Formula & Symmetry & System & Functional & Remark & Unpaired electrons outside 4f shells (charge +2) & Unpaired electrons outside 4f shells (charge +1) & Unpaired electrons outside 4f shells (charge 0) & Unpaired electrons outside 4f shells (charge -1) \\
\hline
O₂RbSm & R-3m, no. 166 & europium at the samarium position (Eu_{Sm}) & r²SCAN with HSE06 band edges & Its formation energy is below zero at every Fermi level, so either the crystal takes up this defect in bulk, or a competing phase that would limit it isn't listed & 4 & 5 & 6 & 7 \\